Relaxed structures from a DFT study of these cases, among others:
- the reaction N(surface) + 3 HCl(g) → 3 Cl(surface) + NH3(g) on a rearranged form of bare β-Si3N4(0001), after replacing 0.7 N per nm² by 3 Cl each
- the reaction N(surface) + 3/2 Cl2(g) → 3 Cl(surface) + 1/2 N2(g) on a rearranged form of bare β-Si3N4(0001), after replacing 0.7 N per nm² by 3 Cl each
- the reaction N(surface) + 3 HCl(g) → 3 Cl(surface) + NH3(g) on a rearranged form of bare β-Si3N4(0001), after replacing 1.3 N per nm² by 3 Cl each
- the reaction N(surface) + 3/2 Cl2(g) → 3 Cl(surface) + 1/2 N2(g) on a rearranged form of bare β-Si3N4(0001), after replacing 1.3 N per nm² by 3 Cl each
- the removal of one surface atom as SiCl4(g) on a rearranged form of bare β-Si3N4(0001), after replacing 1.3 N per nm² by 3 Cl each
- the reaction N(surface) + 3 HCl(g) → 3 Cl(surface) + NH3(g) on a rearranged form of bare β-Si3N4(0001), after replacing 2.0 N per nm² by 3 Cl each
- the reaction N(surface) + 3/2 Cl2(g) → 3 Cl(surface) + 1/2 N2(g) on a rearranged form of bare β-Si3N4(0001), after replacing 2.0 N per nm² by 3 Cl each
- the removal of one surface atom as SiCl4(g) on a rearranged form of bare β-Si3N4(0001), after replacing 2.0 N per nm² by 3 Cl each

They can include metastable forms and reference structures, such as a clean host or a free molecule. Learned potentials proposed many of the starting structures, and made any amorphous part.

The surface at one coverage (Cl3H18N59Si45), relaxed in r2SCAN+rVV10 with the first 60 atoms held:
125
Lattice="13.1581 0 0 -6.5791 11.3953 0 0 0 27" pbc="T T F"
H 10.907 0.976 2
H 6.859 1.361 2
H 1.971 1.461 2
H 4.328 4.775 2
H 0.28 5.159 2
H 8.55 5.26 2
H -2.251 8.573 2
H 6.859 8.958 2
H 1.971 9.058 2
H 4.546 1.866 2.36
H -0.657 2.727 2.36
H 9.269 3.005 2.359
H -2.033 5.664 2.36
H 5.922 6.525 2.36
H 2.689 6.803 2.359
H 4.546 9.463 2.36
H -0.657 10.323 2.36
H -3.89 10.602 2.359
N 8.772 0 3.197
Si 10.487 0.212 3.197
Si 7.731 1.379 3.197
Si 1.52 2.207 3.197
N -0.203 2.392 3.197
N 4.609 2.426 3.197
N 8.752 2.779 3.197
N 2.193 3.798 3.197
Si 3.908 4.011 3.197
Si 1.152 5.177 3.197
Si 8.099 6.006 3.197
N -1.97 6.225 3.197
N 6.376 6.191 3.197
N 2.173 6.577 3.197
N -4.386 7.597 3.197
Si -2.672 7.809 3.197
Si 7.731 8.975 3.197
Si 1.52 9.804 3.197
N -0.203 9.989 3.197
N 4.609 10.023 3.197
N -4.406 10.375 3.197
N 4.386 0 4.649
N 10.985 1.02 4.649
N 1.97 1.372 4.649
N 6.783 1.406 4.649
Si 5.059 1.591 4.649
Si -1.152 2.42 4.649
Si 9.251 3.586 4.649
N -2.193 3.799 4.649
N 4.406 4.818 4.649
N 0.203 5.205 4.649
N 8.549 5.171 4.649
Si -1.52 5.389 4.649
Si 5.427 6.218 4.649
Si 2.672 7.384 4.649
N 4.386 7.597 4.649
N -2.173 8.617 4.649
N 1.97 8.969 4.649
N 6.782 9.003 4.649
Si 5.059 9.188 4.649
Si -1.152 10.017 4.649
Si -3.908 11.183 4.649
Si 10.454 0.19 6.027
N 2.214 3.787 6.016
Si 3.908 3.987 6.05
N 2.193 11.37 6.009
Si 7.78 1.347 6.075
Si 1.507 2.241 6.107
N -0.208 2.448 6.102
N 4.712 2.42 6.147
N 8.779 2.764 6.112
Si 1.182 5.146 6.084
Si 8.023 5.99 6.123
N 6.337 6.287 6.097
N 2.121 6.619 6.091
N 8.773 7.546 6.131
Si -2.692 7.771 6.088
Si 7.756 8.955 6.126
Si 1.507 9.822 6.103
N -0.224 10.01 6.116
N 4.585 10.013 6.081
N -4.376 10.397 6.139
N -1.888 6.211 6.165
N 10.865 1.122 7.326
N 4.197 5.052 7.288
Si -1.204 2.402 7.528
N 8.182 5.011 7.518
Si 5.367 6.271 7.539
Si 2.682 7.474 7.489
N -2.326 8.753 7.462
N 6.775 8.893 7.519
Si 5.068 9.234 7.535
N 6.979 1.117 7.64
N 1.988 1.519 7.577
Si 9.243 3.663 7.585
N 0.363 5.002 7.64
N 2.041 9.086 7.555
Si -1.185 10.091 7.555
Si -3.934 11.3 7.586
Si 5.288 1.697 7.669
N -2.19 3.848 7.73
Si -1.381 5.401 7.7
N 4.369 7.673 7.706
N 4.42 0.119 7.826
Si 6.951 4.195 8.613
N 5.45 3.041 8.75
Si -1.508 7.939 8.691
Si 11.085 0.461 8.906
Si 8.248 1.415 8.862
Si 4.354 4.411 8.883
Si 1.569 5.366 8.868
N 1.718 7.044 8.895
N -0.394 9.212 8.923
N 5.248 10.293 8.912
N -5.006 10.918 8.924
N -0.593 1.633 8.982
N 8.285 3.101 8.983
N 5.886 5.491 9.032
N -1.578 6.385 9.047
Si 6.936 9.751 9.012
Si 1.067 1.211 9.051
Si 1.255 8.717 9.06
N 9.482 0.569 9.459
N 2.78 4.473 9.462
Cl 7.208 8.536 10.617
Cl 1.861 1.851 10.812
Cl 1.966 9.326 10.846

The surface at one coverage (Cl6H18N58Si45), relaxed in r2SCAN+rVV10 with the first 60 atoms held:
127
Lattice="13.1581 0 0 -6.5791 11.3953 0 0 0 27" pbc="T T F"
H 10.907 0.976 2
H 6.859 1.361 2
H 1.971 1.461 2
H 4.328 4.775 2
H 0.28 5.159 2
H 8.55 5.26 2
H -2.251 8.573 2
H 6.859 8.958 2
H 1.971 9.058 2
H 4.546 1.866 2.36
H -0.657 2.727 2.36
H 9.269 3.005 2.359
H -2.033 5.664 2.36
H 5.922 6.525 2.36
H 2.689 6.803 2.359
H 4.546 9.463 2.36
H -0.657 10.323 2.36
H -3.89 10.602 2.359
N 8.772 0 3.197
Si 10.487 0.212 3.197
Si 7.731 1.379 3.197
Si 1.52 2.207 3.197
N -0.203 2.392 3.197
N 4.609 2.426 3.197
N 8.752 2.779 3.197
N 2.193 3.798 3.197
Si 3.908 4.011 3.197
Si 1.152 5.177 3.197
Si 8.099 6.006 3.197
N -1.97 6.225 3.197
N 6.376 6.191 3.197
N 2.173 6.577 3.197
N -4.386 7.597 3.197
Si -2.672 7.809 3.197
Si 7.731 8.975 3.197
Si 1.52 9.804 3.197
N -0.203 9.989 3.197
N 4.609 10.023 3.197
N -4.406 10.375 3.197
N 4.386 0 4.649
N 10.985 1.02 4.649
N 1.97 1.372 4.649
N 6.783 1.406 4.649
Si 5.059 1.591 4.649
Si -1.152 2.42 4.649
Si 9.251 3.586 4.649
N -2.193 3.799 4.649
N 4.406 4.818 4.649
N 0.203 5.205 4.649
N 8.549 5.171 4.649
Si -1.52 5.389 4.649
Si 5.427 6.218 4.649
Si 2.672 7.384 4.649
N 4.386 7.597 4.649
N -2.173 8.617 4.649
N 1.97 8.969 4.649
N 6.782 9.003 4.649
Si 5.059 9.188 4.649
Si -1.152 10.017 4.649
Si -3.908 11.183 4.649
N 8.769 0.01 5.946
Si 10.444 0.218 6.01
N 2.185 3.737 5.957
N 2.186 6.51 6.048
Si 7.776 1.354 6.064
Si 1.504 2.199 6.112
N -0.214 2.399 6.106
N 8.768 2.77 6.084
Si 3.851 4.019 6.123
Si 1.171 5.097 6.052
Si 8.091 6.01 6.062
N -1.96 6.227 6.111
N 6.384 6.298 6.08
N -4.345 7.561 6.072
Si -2.668 7.831 6.118
Si 7.75 8.913 6.132
Si 1.562 9.842 6.101
N -0.179 10 6.105
N 4.512 10.009 6.064
N -4.402 10.37 6.136
N 4.713 2.465 6.164
N 10.775 1.183 7.325
N 8.376 5.062 7.442
Si -1.2 2.388 7.528
Si 9.316 3.634 7.517
N 0.266 4.967 7.497
Si -1.419 5.392 7.511
N -2.278 8.749 7.517
N 7.002 1.139 7.643
N 1.98 1.466 7.581
N 3.759 4.998 7.612
Si 2.992 6.577 7.572
Si 5.97 7.003 7.628
N 6.86 8.529 7.604
N 2.326 9.335 7.601
Si 4.098 9.298 7.599
Si -1.107 10.071 7.567
Si -3.942 11.235 7.598
Si 5.329 1.75 7.664
N -2.16 3.85 7.703
N 4.449 0.124 7.837
N 4.358 7.606 7.752
Si 7.15 4.309 8.467
N 5.653 3.229 8.597
N 6.168 5.7 8.813
N 1.741 6.969 8.752
N -0.21 9.198 8.829
N 5.023 10.247 8.761
N -5.203 10.808 8.804
Si 11.01 0.476 8.894
Si 8.267 1.457 8.855
N 8.38 3.143 8.92
Si 4.768 4.661 8.935
N -1.168 6.465 8.854
Si 1.44 8.693 8.932
Si 6.684 9.655 8.899
Si 1.011 1.111 9.008
N -0.635 1.575 8.977
Si 0.477 5.86 8.966
Si -1.578 8.1 8.968
N 9.448 0.595 9.527
Cl -2.705 8.487 10.607
Cl 1.988 1.739 10.686
Cl 0.564 4.779 10.667
Cl 3.898 4.803 10.745
Cl 6.749 8.652 10.679
Cl 2.199 9.139 10.763

The surface at one coverage (Cl9H18N57Si45), relaxed in r2SCAN+rVV10 with the first 60 atoms held:
129
Lattice="13.1581 0 0 -6.5791 11.3953 0 0 0 27" pbc="T T F"
H 10.907 0.976 2
H 6.859 1.361 2
H 1.971 1.461 2
H 4.328 4.775 2
H 0.28 5.159 2
H 8.55 5.26 2
H -2.251 8.573 2
H 6.859 8.958 2
H 1.971 9.058 2
H 4.546 1.866 2.36
H -0.657 2.727 2.36
H 9.269 3.005 2.359
H -2.033 5.664 2.36
H 5.922 6.525 2.36
H 2.689 6.803 2.359
H 4.546 9.463 2.36
H -0.657 10.323 2.36
H -3.89 10.602 2.359
N 8.772 0 3.197
Si 10.487 0.212 3.197
Si 7.731 1.379 3.197
Si 1.52 2.207 3.197
N -0.203 2.392 3.197
N 4.609 2.426 3.197
N 8.752 2.779 3.197
N 2.193 3.798 3.197
Si 3.908 4.011 3.197
Si 1.152 5.177 3.197
Si 8.099 6.006 3.197
N -1.97 6.225 3.197
N 6.376 6.191 3.197
N 2.173 6.577 3.197
N -4.386 7.597 3.197
Si -2.672 7.809 3.197
Si 7.731 8.975 3.197
Si 1.52 9.804 3.197
N -0.203 9.989 3.197
N 4.609 10.023 3.197
N -4.406 10.375 3.197
N 4.386 0 4.649
N 10.985 1.02 4.649
N 1.97 1.372 4.649
N 6.783 1.406 4.649
Si 5.059 1.591 4.649
Si -1.152 2.42 4.649
Si 9.251 3.586 4.649
N -2.193 3.799 4.649
N 4.406 4.818 4.649
N 0.203 5.205 4.649
N 8.549 5.171 4.649
Si -1.52 5.389 4.649
Si 5.427 6.218 4.649
Si 2.672 7.384 4.649
N 4.386 7.597 4.649
N -2.173 8.617 4.649
N 1.97 8.969 4.649
N 6.782 9.003 4.649
Si 5.059 9.188 4.649
Si -1.152 10.017 4.649
Si -3.908 11.183 4.649
N 8.747 0.058 5.991
N 2.155 3.748 5.991
N -4.323 7.59 5.991
Si 10.429 0.25 6.062
Si 7.718 1.393 6.11
Si 1.513 2.189 6.11
N -0.222 2.361 6.108
N 4.593 2.455 6.101
N 8.735 2.81 6.108
Si 3.824 4.029 6.103
Si 1.148 5.108 6.062
Si 8.16 6.037 6.062
N -1.934 6.224 6.108
N 6.431 6.274 6.061
N 2.217 6.487 6.061
Si -2.652 7.813 6.11
Si 7.757 8.894 6.103
Si 1.577 9.868 6.103
N -0.17 9.988 6.101
N 4.51 10.03 6.061
N -4.423 10.347 6.101
N 10.758 1.127 7.491
N 6.768 1.275 7.531
N 2.091 1.426 7.531
Si -1.193 2.392 7.533
Si 9.247 3.636 7.533
N 0.224 4.955 7.491
N 8.755 5.314 7.491
Si -1.475 5.368 7.533
N -2.28 8.695 7.531
Si 5.045 1.636 7.55
N 3.878 4.965 7.604
Si 3.044 6.527 7.588
Si 5.984 6.969 7.588
N 6.92 8.473 7.605
Si 4.131 9.294 7.588
N 2.361 9.353 7.604
Si -1.106 10.007 7.55
Si -3.939 11.148 7.55
N -2.193 3.798 7.742
N 4.386 7.597 7.741
N 4.386 0 7.771
N 6.27 5.652 8.738
N 1.759 6.938 8.738
N 5.129 10.201 8.738
N 5.328 2.863 8.793
N -0.184 9.148 8.793
N -5.144 10.779 8.793
N -0.421 1.604 8.891
N 8.178 3.361 8.891
Si 4.922 4.531 8.902
N -1.179 6.431 8.891
Si 1.463 8.665 8.902
Si 6.773 9.594 8.902
Si 11.395 0.468 8.956
Si 1.192 1.115 8.984
Si 6.948 2.208 8.985
Si 7.866 5.091 8.956
Si 0.476 5.836 8.956
Si -1.561 8.072 8.985
Cl 10.35 0.873 10.635
Cl 6.984 1.052 10.648
Cl 2.176 1.725 10.648
Cl 0.648 4.729 10.635
Cl 8.739 5.794 10.635
Cl -2.581 8.62 10.648
Cl 4.084 4.957 10.707
Cl 6.823 8.655 10.707
Cl 2.251 9.178 10.707

The surface at one coverage (Cl12H18N56Si45), relaxed in r2SCAN+rVV10 with the first 60 atoms held:
131
Lattice="13.1581 0 0 -6.5791 11.3953 0 0 0 27" pbc="T T F"
H 10.907 0.976 2
H 6.859 1.361 2
H 1.971 1.461 2
H 4.328 4.775 2
H 0.28 5.159 2
H 8.55 5.26 2
H -2.251 8.573 2
H 6.859 8.958 2
H 1.971 9.058 2
H 4.546 1.866 2.36
H -0.657 2.727 2.36
H 9.269 3.005 2.359
H -2.033 5.664 2.36
H 5.922 6.525 2.36
H 2.689 6.803 2.359
H 4.546 9.463 2.36
H -0.657 10.323 2.36
H -3.89 10.602 2.359
N 8.772 0 3.197
Si 10.487 0.212 3.197
Si 7.731 1.379 3.197
Si 1.52 2.207 3.197
N -0.203 2.392 3.197
N 4.609 2.426 3.197
N 8.752 2.779 3.197
N 2.193 3.798 3.197
Si 3.908 4.011 3.197
Si 1.152 5.177 3.197
Si 8.099 6.006 3.197
N -1.97 6.225 3.197
N 6.376 6.191 3.197
N 2.173 6.577 3.197
N -4.386 7.597 3.197
Si -2.672 7.809 3.197
Si 7.731 8.975 3.197
Si 1.52 9.804 3.197
N -0.203 9.989 3.197
N 4.609 10.023 3.197
N -4.406 10.375 3.197
N 4.386 0 4.649
N 10.985 1.02 4.649
N 1.97 1.372 4.649
N 6.783 1.406 4.649
Si 5.059 1.591 4.649
Si -1.152 2.42 4.649
Si 9.251 3.586 4.649
N -2.193 3.799 4.649
N 4.406 4.818 4.649
N 0.203 5.205 4.649
N 8.549 5.171 4.649
Si -1.52 5.389 4.649
Si 5.427 6.218 4.649
Si 2.672 7.384 4.649
N 4.386 7.597 4.649
N -2.173 8.617 4.649
N 1.97 8.969 4.649
N 6.782 9.003 4.649
Si 5.059 9.188 4.649
Si -1.152 10.017 4.649
Si -3.908 11.183 4.649
N 2.19 3.799 6.048
N 2.198 11.382 6.026
Si 10.454 0.201 6.094
Si 7.76 1.33 6.086
Si 1.524 2.24 6.103
N -0.209 2.398 6.101
N 4.604 2.421 6.092
N 8.749 2.778 6.097
Si 3.877 4.011 6.094
Si 1.195 5.185 6.096
Si 8.102 6.025 6.112
N -1.965 6.219 6.107
N 6.368 6.188 6.114
N 2.186 6.59 6.149
N -4.378 7.603 6.096
Si -2.688 7.794 6.085
Si 7.719 8.95 6.11
Si 1.579 9.78 6.145
N -0.203 9.996 6.09
N 4.641 10.038 6.089
N -4.407 10.369 6.1
Si -1.228 10.079 7.425
N 10.798 1.111 7.509
N 6.8 1.171 7.498
N 2.085 1.491 7.542
Si 5.096 1.585 7.506
Si -1.176 2.396 7.526
Si 9.253 3.601 7.526
N 4.266 4.856 7.514
N 0.243 5.072 7.516
N 8.691 5.266 7.532
Si -1.469 5.379 7.528
N -2.221 8.663 7.519
N 6.753 8.815 7.51
N 2.169 9.073 7.491
Si 5.003 9.17 7.537
Si -3.971 11.227 7.521
Si 5.39 6.196 7.556
Si 2.607 7.507 7.632
N 4.334 0.022 7.698
N -2.18 3.808 7.731
N 4.373 7.574 7.8
N -0.377 1.655 8.884
N 5.362 2.608 8.866
N 8.203 3.247 8.872
N 6.205 5.423 8.92
N -1.222 6.445 8.92
N 5.291 10.273 8.875
N -4.996 10.851 8.87
Si 11.454 0.505 8.992
Si 1.231 1.179 9.023
Si 7.015 2.052 8.977
Si 4.915 4.229 8.976
Si 7.83 4.964 9.007
Si -1.805 7.998 9.033
Si 6.936 9.687 8.982
Si 0.452 5.821 9.051
N 1.829 6.845 9.162
Cl -0.246 9.571 9.257
Cl 2.676 9.539 10.546
Cl 3.821 4.374 10.646
Cl 0.403 4.488 10.579
Cl -2.946 8.515 10.588
Cl 7.157 0.987 10.7
Cl 10.476 1.035 10.688
Cl 8.732 5.578 10.717
Si 2.076 7.626 10.704
Cl 6.991 8.574 10.681
Cl 2.08 1.665 10.795
Cl 0.259 7.639 11.695
Cl 3.34 6.932 12.13

The surface at one coverage (Cl18H18N54Si45), relaxed in r2SCAN+rVV10 with the first 60 atoms held:
135
Lattice="13.1581 0 0 -6.5791 11.3953 0 0 0 27" pbc="T T F"
H 10.907 0.976 2
H 6.859 1.361 2
H 1.971 1.461 2
H 4.328 4.775 2
H 0.28 5.159 2
H 8.55 5.26 2
H -2.251 8.573 2
H 6.859 8.958 2
H 1.971 9.058 2
H 4.546 1.866 2.36
H -0.657 2.727 2.36
H 9.269 3.005 2.359
H -2.033 5.664 2.36
H 5.922 6.525 2.36
H 2.689 6.803 2.359
H 4.546 9.463 2.36
H -0.657 10.323 2.36
H -3.89 10.602 2.359
N 8.772 0 3.197
Si 10.487 0.212 3.197
Si 7.731 1.379 3.197
Si 1.52 2.207 3.197
N -0.203 2.392 3.197
N 4.609 2.426 3.197
N 8.752 2.779 3.197
N 2.193 3.798 3.197
Si 3.908 4.011 3.197
Si 1.152 5.177 3.197
Si 8.099 6.006 3.197
N -1.97 6.225 3.197
N 6.376 6.191 3.197
N 2.173 6.577 3.197
N -4.386 7.597 3.197
Si -2.672 7.809 3.197
Si 7.731 8.975 3.197
Si 1.52 9.804 3.197
N -0.203 9.989 3.197
N 4.609 10.023 3.197
N -4.406 10.375 3.197
N 4.386 0 4.649
N 10.985 1.02 4.649
N 1.97 1.372 4.649
N 6.783 1.406 4.649
Si 5.059 1.591 4.649
Si -1.152 2.42 4.649
Si 9.251 3.586 4.649
N -2.193 3.799 4.649
N 4.406 4.818 4.649
N 0.203 5.205 4.649
N 8.549 5.171 4.649
Si -1.52 5.389 4.649
Si 5.427 6.218 4.649
Si 2.672 7.384 4.649
N 4.386 7.597 4.649
N -2.173 8.617 4.649
N 1.97 8.969 4.649
N 6.782 9.003 4.649
Si 5.059 9.188 4.649
Si -1.152 10.017 4.649
Si -3.908 11.183 4.649
Si 1.493 2.193 6.037
N -0.203 2.364 6.042
Si 7.813 8.93 6.038
N 4.615 2.422 6.077
N 8.729 2.812 6.063
Si 3.923 3.996 6.132
Si 1.101 5.151 6.149
N -1.94 6.226 6.067
N 6.384 6.195 6.11
N 2.103 6.548 6.1
Si -2.627 7.8 6.149
Si 1.573 9.855 6.101
N -0.171 9.952 6.082
N 4.572 10.072 6.079
N -4.332 10.307 6.074
N 8.759 0.084 6.233
Si 10.497 0.294 6.162
Si 7.676 1.444 6.166
N 2.183 3.781 6.202
Si 8.118 5.952 6.166
N -4.346 7.548 6.189
N 2.004 1.268 7.347
N 2.376 9.03 7.341
Si 9.328 3.537 7.507
Si -1.562 5.355 7.51
Si 5.389 6.227 7.527
Si 2.563 7.357 7.536
Si 4.11 9.193 7.49
Si -1.123 10.019 7.518
Si -3.844 11.164 7.495
N -2.153 11.365 7.539
Si 4.942 1.608 7.596
Si -0.995 2.393 7.578
N -2.114 3.734 7.582
N 4.458 4.791 7.612
N 8.623 5.127 7.62
N 0.147 5.212 7.61
N 4.284 7.496 7.574
N 11.047 1.044 7.661
N 6.695 1.525 7.654
N -2.124 8.613 7.653
Cl 6.823 9.077 7.789
Si 2.085 2.399 8.627
N 8.972 2.453 8.735
N 0.299 2.654 8.692
N 3.924 2.372 8.77
N -2.343 6.153 8.768
Cl 0.175 10.123 9.038
Si 3.891 4.059 9.105
Si 0.577 4.326 9.069
Si 10.104 1.227 9.176
Si 7.615 1.529 9.159
N 2.212 4.015 9.243
Si 9.15 5.894 9.159
Cl 6.471 6.373 9.231
Si -2.416 7.786 9.188
Cl 1.886 6.973 9.417
Cl 4.503 9.9 9.372
Cl -4.329 10.662 9.415
N -4.012 7.528 9.894
N 8.763 0.409 9.966
Cl 11.447 1.668 10.631
Cl 6.331 2.107 10.604
Cl 8.77 4.609 10.68
Cl -0.338 4.907 10.774
Cl -1.224 8.222 10.753
Cl 4.538 4.752 10.895
Si -4.35 7.838 11.578
Si 8.721 0.074 11.664
Cl 6.832 7.63 12.018
Cl -3.882 9.714 12.239
Cl 0.402 10.593 12.246
Cl 3.607 10.216 12.314
Cl 8.887 1.753 12.821
Cl -3.336 6.656 12.902
